DFT results

[r2SCAN] α-quartz SiO2, magnesium-nitrogen pair (Mg_Si–N_O), charge +2, C1 symmetry, atom: the defect's N, with 2 O as neighbours: ∠(O–N–O) = 107 degrees
[r2SCAN] bixbyite In2O3, nitrogen-vacancy pair (N_O–Va_In), charge +2, C1 symmetry, atom: the defect's N, with 2 O as neighbours (remark: the defect has a further local mode, which wasn't calculated): ∠(O–N–O) = 115 degrees